Simulation summary

r2SCAN meta-GGA gives the scandium indium sulfide ScInS$_3$ [Fddd] a density of 3.79 g/cm³, an energy above competing phases of 63 meV/atom and a cohesive energy of 4.48 eV/atom. r2SCAN meta-GGA gives Sc$_2$ZrCd intermetallic [P4/mmm] a density of 5.33 g/cm³, an energy above competing phases of 10 meV/atom, a cohesive energy of 3.87 eV/atom and a states at Fermi level of 0.99 per eV per atom. r2SCAN meta-GGA gives Co$_2$VGa intermetallic [Fm-3m] a density of 8.47 g/cm³, an energy above competing phases of -101 meV/atom, a cohesive energy of 4.56 eV/atom and a states at Fermi level of 0.28 per eV per atom. r2SCAN meta-GGA predicts that zinc blende boron phosphide [F-43m] has a density of 2.98 g/cm³, an energy above competing phases of -292 meV/atom and a cohesive energy of 5.26 eV/atom. Experimentally, it has a density of 2.97 g/cm³ (cubic) and a cohesive energy of 984 kJ/mol, or 5.1 eV per atom (heats of formation). r2SCAN meta-GGA gives MgHgSn2P4 [I-4] a density of 4.83 g/cm³, an energy above competing phases of 36 meV/atom and a cohesive energy of 2.99 eV/atom. r2SCAN+rVV10 gives the calcium niobium oxide CaNb$_3$O$_6$ [Immm] a density of 5.70 g/cm³, an energy above competing phases of 9 meV/atom and a cohesive energy of 6.87 eV/atom. r2SCAN+rVV10 gives Ba$_2$GeTe$_2$Se$_2$ [P2$_1$/m] a density of 5.34 g/cm³, an energy above competing phases of -10 meV/atom and a cohesive energy of 4.16 eV/atom. r2SCAN meta-GGA gives the rubidium tin oxide Rb$_4$SnO$_4$ [P-1] a density of 4.29 g/cm³, an energy above competing phases of -77 meV/atom and a cohesive energy of 3.58 eV/atom. r2SCAN+U predicts that the thallium gadolinium tungsten oxide TlGdW$_2$O$_8$ [C2/c] has a density of 8.74 g/cm³ and an energy above competing phases of -39 meV/atom. r2SCAN meta-GGA gives the holmium platinum antimonide HoPt$_7$Sb$_2$ [I4/mmm] a density of 15.98 g/cm³, an energy above competing phases of -9 meV/atom and a states at Fermi level of 0.27 per eV per atom. r2SCAN meta-GGA gives ZnAl$_4$As$_4$Se [R3m] a density of 4.01 g/cm³, an energy above competing phases of 4 meV/atom and a cohesive energy of 3.65 eV/atom. rev-vdW-DF2 gives 1T-rhodium ditelluride a density of 8.20 g/cm³, an energy above competing phases of 27 meV/atom and a states at Fermi level of 0.56 per eV per atom. As measured, RhTe2 (P-3m1) has a density of 8.26 g/cm³ (X-ray density).